Calculated properties

compound & symmetry & system & method & remark & result \\
\hline
cubic cobalt iridium copper germanide (CoIrCuGe) & F$\bar{4}$3m & - & r²SCAN & - & fastest spin-wave speed 110 km/s \\
brownmillerite barium indate & - & point defect F$_{O}$, 8c site at fractional coordinates (0.01, 0.75, 0.25), growth optimized for forming this defect & r2SCAN with HSE06 band edges & further charges may be stable & formation energy for E$_{F}$ in the middle of the band gap -0.19 eV \\
orthorhombic V-Pd-Pt compound VPd$_{5}$Pt$_{6}$ & Immm & - & r²SCAN & - & T$_{C}$ 37 K; mean-field ordering temperature 41 K; Weiss temperature 41 K; magnon band width 48 meV \\
rhombohedral barium zirconium borate (BaZr(BO$_{3}$)$_{2}$) & R$\bar{3}$ & vanadium-for-Zr substitution & r2SCAN with HSE06 band edges & - & ε(+1/0) − E$_{v}$ 2.13 eV; E$_{c}$ − ε(+1/0) 3.93 eV; ε(0/-1) − E$_{v}$ 3.25 eV; E$_{c}$ − ε(0/-1) 2.80 eV; ε(-1/-2) − E$_{v}$ 4.88 eV; E$_{c}$ − ε(-1/-2) 1.17 eV \\
rhombohedral rubidium lithium mercury fluoride (Rb$_{2}$LiHg$_{3}$F$_{12}$) & R$\bar{3}$ & - & r2SCAN shifted to the HSE06 gap & - & refractive index n (λ → ∞) 1.73; optical permittivity ε$_{opt}$ 3.01; refractive index at a wavelength of 589 nm 1.81; double refraction at long wavelengths 0.087; Δn at 589 nm 0.103; threshold energy for direct absorption of 1 per micrometer 3.28 eV \\
BiTeCl on InSe & - & - & r2SCAN+rVV10 with HSE06 band edges & this method failed a lab check: barrier for holes & valence-band offset (InSe minus BiTeCl) 0.704 eV \\
tetragonal Mo-Fe-Pt compound Mo$_{2}$FePt & P4/mmm & - & r²SCAN & - & zz component of the Mo electric-field-gradient tensor in its principal axis system 0.42 ×10²¹ V/m²; size of the Mo NMR quadrupolar coupling C$_{Q}$ 0.223 MHz; highest nuclear quadrupole resonance frequency of molybdenum 0.067 MHz \\
V2Rh6Ir & C2/m & - & r²SCAN & - & size of the Ir NMR quadrupolar coupling C$_{Q}$ 202 MHz; highest nuclear quadrupole resonance frequency of iridium 101 MHz \\
tetragonal ordered SrTe$_{0.8}$S$_{0.2}$ & I4/mmm & - & HSE06+SOC & - & intrinsic carrier conc. (T = 900 K) 8.1e+13 cm⁻³ \\
orthorhombic calcium tantalum nitride (Ca$_{2}$TaN$_{3}$) & Cmc2$_{1}$ & - & r²SCAN & - & hole polaron effective mass 8.5 m₀ \\
hexagonal terbium gold germanide (TbAuGe) & P6$_{3}$mc & - & r²SCAN & - & zz component of the Au electric-field-gradient tensor in its principal axis system 21.2 ×10²¹ V/m²; EFG asymmetry (Au) 0.00; size of the Au NMR quadrupolar coupling C$_{Q}$ 280 MHz; highest nuclear quadrupole resonance frequency of gold 140 MHz \\
P63/mmc Os(0001) on R-3m GeSb2Te4(0001) & - & - & r2SCAN+rVV10 with HSE06 band edges & this method failed a lab check: a barrier's change between two metals on one substrate & n-type SBH -0.09 eV; p-type SBH 0.21 eV \\
monoclinic Sr-Pt-Ga compound Sr$_{3}$PtGa$_{3}$ & C2/m & - & r²SCAN & - & zz component of the Pt electric-field-gradient tensor in its principal axis system 14.4 ×10²¹ V/m²; EFG asymmetry (Pt) 0.65 \\
monoclinic copper vanadium sulfide (Cu$_{3}$V$_{4}$S$_{8}$) & Cm & neutral point defect Va$_{V}$, 4b position, fractional coordinates (0.11, 0.28, 0.56), vanadium-rich conditions & r²SCAN & ends as Cu on V's site, 4.0 Å from a vacancy of Cu & E$_{form}$ 3.09 eV \\
LaAuSi3 & P2/m & 197Au Mössbauer spectrum & r²SCAN & - & Au quadrupole splitting -1.57 mm/s; zz component of the Au electric-field-gradient tensor in its principal axis system -14.7 ×10²¹ V/m²; EFG asymmetry (Au) 0.21 \\
GdSi on InGaP2(001) & - & - & r2SCAN with HSE06 band edges & this method failed a lab check: a barrier's change between two contacts on one III–V crystal; this method failed a lab check: a barrier's change between two nitrides or other such compounds on Si or Ge; 4f levels left out & n-type SBH 0.53 eV; p-type SBH 1.21 eV \\
tetragonal scandium tellurate (Sc$_{2}$TeO$_{6}$) & P4$_{2}$/mnm & point defect V$_{Te}$ & HSE06 & - & ε(+3/+2) − E$_{v}$ 1.14 eV; E$_{c}$ − ε(+3/+2) 3.21 eV; ε(+2/+1) − E$_{v}$ 1.40 eV; E$_{c}$ − ε(+2/+1) 2.95 eV \\
hexagonal barium titanate & - & point defect Cl$_{O}$, Wyckoff position 6h (0.52, 0.04, 0.25) & DD-RSH-CAM & further charges may be stable; The perfect crystal gains by a distortion that a defect or a carrier set off in another calculation, so it is probably unstable at 0 K, and these numbers are for the undistorted form & E$_{c}$ − ε(+1/0) 0.29 eV \\
triclinic indium tin oxide (In$_{4}$Sn$_{3}$O$_{12}$) & P1 & point defect Cl$_{O}$, 1a site at x = 0.48, y = 0.63, z = 0.17, growth conditions giving the lowest defect formation energy & r2SCAN with HSE06 band edges & further charges may be stable & formation energy for E$_{F}$ in the middle of the band gap 0.28 eV \\
orthorhombic magnesium chromate (MgCrO$_{4}$) & Cmcm & point defect V$_{O}$, 8f lattice site located at 0, 0.25, 0.04 & HSE06 & further charges may be stable & ε(+1/0) − E$_{v}$ 2.19 eV; E$_{c}$ − ε(+1/0) 1.60 eV \\
tetragonal Hf-Zr-Zn compound Hf$_{2}$Zr$_{3}$Zn & P4/mmm & - & r²SCAN & - & number of electrons per f.u. not assigned to any atom 0.23 \\
Au(111) [Fm$\bar{3}$m]/ZnS(111)A [F$\bar{4}$3m] & - & - & r2SCAN+rVV10 & - & shortest film–substrate distance 2.66 Å; interface dipole potential 0.67 eV \\
tetragonal ordered BeTe$_{0.5}$Se$_{0.5}$ & I$\bar{4}$2d & point defect Te$_{i}$ & r2SCAN with HSE06 band edges & - & ε(+2/0) − E$_{v}$ 0.27 eV; E$_{c}$ − ε(+2/0) 2.68 eV; ε(0/-2) − E$_{v}$ 2.70 eV; E$_{c}$ − ε(0/-2) 0.25 eV \\
tetragonal Mn-Co-Ir compound Mn$_{2}$CoIr & I$\bar{4}$m2 & - & r²SCAN & - & size of the Ir NMR quadrupolar coupling C$_{Q}$ 102 MHz; highest nuclear quadrupole resonance frequency of iridium 51.2 MHz \\